Computed values

C₃₂H₃₀CoN₂O₁₀ (space group P-1, No. 2) by r2SCAN+rVV10 -> modulus of the cobalt nuclear quadrupole coupling e²Qq/h 114 MHz, highest ν_NQR(Co) 23.6 MHz
KV₂Br₆ (space group C2/m, No. 12) by r2SCAN+U+rVV10 -> modulus of the vanadium nuclear quadrupole coupling e²Qq/h 4.08 MHz, highest ν_NQR(V) 0.874 MHz
Li₃Mn₂TaS₆ (space group C2/m, No. 12) by r2SCAN -> modulus of the tantalum nuclear quadrupole coupling e²Qq/h 125 MHz, highest ν_NQR(Ta) 25.4 MHz
HfCu₆Al (space group Pmm2, No. 25) by r2SCAN -> modulus of the aluminum nuclear quadrupole coupling e²Qq/h 0.483 MHz, highest ν_NQR(Al) 0.129 MHz
K₂Mg₃GeAs₄ (space group C222, No. 21) by r2SCAN+rVV10 -> modulus of the germanium nuclear quadrupole coupling e²Qq/h 4.26 MHz, highest ν_NQR(Ge) 0.711 MHz, electric field gradient (EFG) Vzz at arsenic nuclei 21.7 ×10²¹ V/m², ηQ(As) 0.29, modulus of the arsenic nuclear quadrupole coupling e²Qq/h 163 MHz, highest ν_NQR(As) 82.6 MHz
ScRhAl (space group P-62m) by r2SCAN -> modulus of the aluminum nuclear quadrupole coupling e²Qq/h 2.90 MHz, highest ν_NQR(Al) 0.812 MHz
PbInCrCl₆ (space group P312, No. 149) by r2SCAN+U+rVV10 -> modulus of the chlorine nuclear quadrupole coupling e²Qq/h 20.5 MHz, highest ν_NQR(Cl) 11.5 MHz
TaMn₂ (space group Fd-3m, No. 227) by r2SCAN -> modulus of the manganese nuclear quadrupole coupling e²Qq/h 12.1 MHz, highest ν_NQR(Mn) 3.55 MHz
Ba₂EuBiO₆ (space group P-1, No. 2) by r2SCAN -> modulus of the bismuth nuclear quadrupole coupling e²Qq/h 7.22 MHz, highest ν_NQR(Bi) 1.19 MHz
CsBC₃ClF₉ (space group P2₁3, No. 198) by r2SCAN -> modulus of the chlorine nuclear quadrupole coupling e²Qq/h 42.4 MHz, highest ν_NQR(Cl) 21.2 MHz
Ag₃Cr(NH₃)₆(CN)₆·2H₂O (space group P-1, No. 2) by r2SCAN+rVV10 -> modulus of the oxygen nuclear quadrupole coupling e²Qq/h 8.80 MHz, highest ν_NQR(O) 2.40 MHz
Nb₃Br₇Cl (space group P3m1, No. 156) by r2SCAN+rVV10 -> modulus of the chlorine nuclear quadrupole coupling e²Qq/h 3.25 MHz, highest ν_NQR(Cl) 1.63 MHz
Bi2CuZrS5 (space group Cmc21) by r2SCAN+rVV10 -> modulus of the zirconium nuclear quadrupole coupling e²Qq/h 6.89 MHz, highest ν_NQR(Zr) 1.98 MHz
ScVO₂Br₂ (space group Pmm2, No. 25) by r2SCAN+U+rVV10 -> modulus of the vanadium nuclear quadrupole coupling e²Qq/h 7.92 MHz, highest ν_NQR(V) 1.64 MHz
RbIn₂CrBr₆ (space group P2₁/c, No. 14) by r2SCAN+U+rVV10 -> modulus of the indium nuclear quadrupole coupling e²Qq/h 37.3 MHz, highest ν_NQR(In) 6.20 MHz, electric field gradient (EFG) Vzz at chromium nuclei 0.84 ×10²¹ V/m², ηQ(Cr) 0.65, modulus of the chromium nuclear quadrupole coupling e²Qq/h 3.04 MHz, highest ν_NQR(Cr) 1.62 MHz
LaNiRuB₂ (space group I-4m2, No. 119) by r2SCAN -> modulus of the nickel nuclear quadrupole coupling e²Qq/h 8.98 MHz, highest ν_NQR(Ni) 4.49 MHz, electric field gradient (EFG) Vzz at ruthenium nuclei 8.44 ×10²¹ V/m², ηQ(Ru) 0.00, modulus of the ruthenium nuclear quadrupole coupling e²Qq/h 93.9 MHz, highest ν_NQR(Ru) 28.2 MHz
Rb2KHg2F7 (space group I4/mmm) by r2SCAN -> modulus of the potassium nuclear quadrupole coupling e²Qq/h 0.627 MHz, highest ν_NQR(K) 0.313 MHz
Mg₂PtGa (space group P6₃/mmc, No. 194) by r2SCAN -> modulus of the gallium nuclear quadrupole coupling e²Qq/h 62.5 MHz, highest ν_NQR(Ga) 31.3 MHz
Zr2TiPd4Sb4 (space group I-42m) by r2SCAN -> modulus of the titanium nuclear quadrupole coupling e²Qq/h 3.86 MHz, highest ν_NQR(Ti) 0.827 MHz
BiCuS₃ (space group Pnma, No. 62) by r2SCAN -> modulus of the copper nuclear quadrupole coupling e²Qq/h 29.1 MHz, highest ν_NQR(Cu) 15.5 MHz
Ca2BiAs2 (space group P4/mbm) by r2SCAN+rVV10 -> modulus of the bismuth nuclear quadrupole coupling e²Qq/h 605 MHz, highest ν_NQR(Bi) 101 MHz, electric field gradient (EFG) Vzz at arsenic nuclei 18.5 ×10²¹ V/m², ηQ(As) 0.12, modulus of the arsenic nuclear quadrupole coupling e²Qq/h 139 MHz, highest ν_NQR(As) 69.9 MHz
ZrNb₂C₃ (space group Immm, No. 71) by r2SCAN -> modulus of the niobium nuclear quadrupole coupling e²Qq/h 9.43 MHz, highest ν_NQR(Nb) 1.48 MHz
CaPd₃Bi (space group Imma, No. 74) by r2SCAN -> modulus of the bismuth nuclear quadrupole coupling e²Qq/h 346 MHz, highest ν_NQR(Bi) 56.8 MHz
Sc₆ZnIn (space group P4/mmm, No. 123) by r2SCAN -> modulus of the indium nuclear quadrupole coupling e²Qq/h 14.0 MHz, highest ν_NQR(In) 2.34 MHz
NaLiPu₂Se₄ (space group Cmcm, No. 63) by r2SCAN+rVV10 -> modulus of the lithium nuclear quadrupole coupling e²Qq/h 0.048 MHz, highest ν_NQR(Li) 0.026 MHz
CsCuScS₃ (space group Cmcm, No. 63) by r2SCAN -> modulus of the copper nuclear quadrupole coupling e²Qq/h 23.0 MHz, highest ν_NQR(Cu) 12.0 MHz, electric field gradient (EFG) Vzz at scandium nuclei 1.79 ×10²¹ V/m², ηQ(Sc) 0.39, modulus of the scandium nuclear quadrupole coupling e²Qq/h 9.52 MHz, highest ν_NQR(Sc) 2.01 MHz
MgZr₂Cu (space group P4mm, No. 99) by r2SCAN -> modulus of the copper nuclear quadrupole coupling e²Qq/h 6.50 MHz, highest ν_NQR(Cu) 3.25 MHz
MgZn2Al6 (space group C2/m) by r2SCAN -> modulus of the zinc nuclear quadrupole coupling e²Qq/h 1.53 MHz, highest ν_NQR(Zn) 0.460 MHz
KFeBP2O8(OH) (space group P21/c) by r2SCAN+U -> modulus of the boron nuclear quadrupole coupling e²Qq/h 0.212 MHz, highest ν_NQR(B) 0.114 MHz
La₃MnAlSe₇ (space group P6₃, No. 173) by r2SCAN+rVV10 -> modulus of the manganese nuclear quadrupole coupling e²Qq/h 3.02 MHz, highest ν_NQR(Mn) 0.907 MHz, electric field gradient (EFG) Vzz at aluminum nuclei -0.152 ×10²¹ V/m², ηQ(Al) 0.00, modulus of the aluminum nuclear quadrupole coupling e²Qq/h 0.539 MHz, highest ν_NQR(Al) 0.162 MHz
ilmenite-type ZnTiO₃ (space group R-3, No. 148) by r2SCAN -> modulus of the titanium nuclear quadrupole coupling e²Qq/h 17.0 MHz, highest ν_NQR(Ti) 3.63 MHz, electric field gradient (EFG) Vzz at oxygen nuclei -2.90 ×10²¹ V/m², ηQ(O) 0.98, modulus of the oxygen nuclear quadrupole coupling e²Qq/h 1.80 MHz, highest ν_NQR(O) 0.477 MHz
BaCrS2 (space group P4/nmm) by r2SCAN -> modulus of the chromium nuclear quadrupole coupling e²Qq/h 14.2 MHz, highest ν_NQR(Cr) 7.11 MHz